Simulation summary

Crystal, System, Functional, net magnetization [μB per atom]
HfZrVSe6, sheet, LDA, 0.12
filled skutterudite LaFe4Sb12, -, PBE, 0.06